Simulation summary

With vdW-DF2, we obtain for Sc2Te2S (R-3m) an elastic constant C<sub>33</sub> of 34.44 GPa, an elastic constant C<sub>44</sub> of 7.78 GPa, a Hill-averaged Poisson ratio of 0.267, a polycrystalline longitudinal sound velocity of 3.313 km s⁻¹, a transverse elastic wave velocity in the polycrystal of 1.869 km s⁻¹ and a Debye temperature from elastic constants of 201.4 K.

Calculations on ordered Sn<sub>0.5</sub>Ge<sub>0.5</sub>Pb<sub>2</sub> (P3m1) with HSE06 yield an elastic constant C<sub>33</sub> of 53.90 GPa, an elastic constant C<sub>44</sub> of 11.35 GPa, a Hill-averaged Poisson ratio of 0.341, a polycrystalline longitudinal sound velocity of 2.584 km s⁻¹, a transverse elastic wave velocity in the polycrystal of 1.270 km s⁻¹ and a Debye temperature from elastic constants of 127.2 K.

Calculations on SnW4S3Se7 (P3m1) with rVV10 yield an elastic constant C<sub>33</sub> of 49.12 GPa, an elastic constant C<sub>44</sub> of 12.66 GPa and a Hill-averaged Poisson ratio of 0.258.

Calculations on MoZnAl<sub>2</sub> (I4/mmm) with GGA-PBEsol yield an elastic constant C<sub>33</sub> of 326.2 GPa, an elastic constant C<sub>44</sub> of 107.2 GPa, a polarization-averaged intraband plasma energy of 2.161 eV, an in-plane Drude plasma frequency of 2.130 eV, a ρ × λ (directional average) of 57.36 10⁻¹⁶ Ω m² and a basal-plane ρλ of 58.98 10⁻¹⁶ Ω m².

With GGA-PBEsol, we obtain for ZrTi<sub>2</sub>N<sub>3</sub> (P4/mmm) an elastic constant C<sub>33</sub> of 593.4 GPa, an elastic constant C<sub>44</sub> of 145.7 GPa, a Hill-averaged Poisson ratio of 0.232, a polycrystalline longitudinal sound velocity of 9.163 km s⁻¹, a transverse elastic wave velocity in the polycrystal of 5.412 km s⁻¹ and a Debye temperature from elastic constants of 821.4 K.

Calculations on CaMg<sub>3</sub>C<sub>4</sub>N<sub>8</sub> (R-3m) with GGA-PBEsol yield an elastic constant C<sub>33</sub> of 324.9 GPa, an elastic constant C<sub>44</sub> of 6.18 GPa, a highest Γ-point phonon frequency of the simulation cell of 2126 cm-1, an E<sub>mix</sub> (ref. MgCN<sub>2</sub> and CaCN<sub>2</sub>, both R-3m) of 19.98 meV atom⁻¹ and a Hill-averaged Poisson ratio of 0.372.

With GGA-PBEsol, we obtain for RbRhO<sub>2</sub> (R-3m) an elastic constant C<sub>33</sub> of 189.2 GPa, an elastic constant C<sub>44</sub> of 58.04 GPa, a Hill-averaged Poisson ratio of 0.260, a polycrystalline longitudinal sound velocity of 5.716 km s⁻¹, a transverse elastic wave velocity in the polycrystal of 3.254 km s⁻¹ and a Debye temperature from elastic constants of 455.5 K.

Calculations on ZrAuGe<sub>2</sub> (P4/nmm) with GGA-PBEsol yield an elastic constant C<sub>33</sub> of 180.5 GPa, an elastic constant C<sub>44</sub> of 63.74 GPa, a Hill-averaged Poisson ratio of 0.307, a polycrystalline longitudinal sound velocity of 4.506 km s⁻¹, a transverse elastic wave velocity in the polycrystal of 2.377 km s⁻¹ and a Debye temperature from elastic constants of 303.8 K.